First-principles data

ScInO2 (space group P63/mmc); HSE03; lowest optical phonon at the zone centre (negative if imaginary) -89.80 cm⁻¹
Hf2ZnN (space group R-3m), +2.4% biaxial strain in the (0001) plane, other dimensions held; DFT-PBEsol; lowest optical phonon at the zone centre (negative if imaginary) 111.4 cm⁻¹
Sr2Fe2OS2Cl2 (space group I4/mmm); DFT-PBEsol; lowest optical phonon at the zone centre (negative if imaginary) -50.00 cm⁻¹
hexagonal iron monogermanide (space group P6/mmm, #191), -3.6% [1-100] uniaxial strain, lateral dimensions fixed; DFT-r2SCAN; lowest optical phonon at the zone centre (negative if imaginary) 114.1 cm⁻¹